Simulation summary

Task: estimate the HISS result for C on N's site with added H near the interface of Al2O3 on GaN(0001) (interface 1 (Al<sub>2</sub>O<sub>3</sub> on Ga-polar GaN(0001)), 4.1 Å into the GaN) (remark: one site in one model; not checked against measurements).
Answer: passivation reaction energy (negative if exothermic) exchanging atoms with H2 molecules (Fermi level at mid-gap of GaN) -0.23 eV

Task: estimate the HISS result for oxygen vacancy with incorporated hydrogen near the interface between amorphous La<sub>2</sub>O<sub>3</sub> and the amorphous SiO<sub>2</sub> beneath it (d<sub>int</sub> = 0.5 Å (in a-La<sub>2</sub>O<sub>3</sub>, from interface #1)) (remark: one site in one model; not checked against measurements).
Answer: passivation reaction energy (negative if exothermic) exchanging atoms with H2 molecules (Fermi level at mid-gap of amorphous La2O3) -1.65 eV

Task: estimate the HISS result for C on Si's site with added H near the interface of nitrided SiO2 on 4H-SiC(11-20) (2.3 Å into the 4H-SiC from interface 1) (remark: one site in one model; the passivant doesn't stay bonded at the defect; not checked against measurements).
Answer: passivation reaction energy (negative if exothermic) exchanging atoms with H2 molecules (Fermi level at mid-gap of 4H-SiC) -0.28 eV

Task: estimate the HSE06 result for N replacing one Si atom near the interface of the HfO<sub>2</sub>/Si(001) stack after H addition (2.1 Å into the silicon from its upper (001) interface with HfO<sub>2</sub> (interface 1)) (remark: one site in one model; includes a wider rearrangement of the stack; not checked against measurements).
Answer: passivation reaction energy (negative if exothermic) exchanging atoms with H2 molecules (Fermi level at mid-gap of Si) -0.86 eV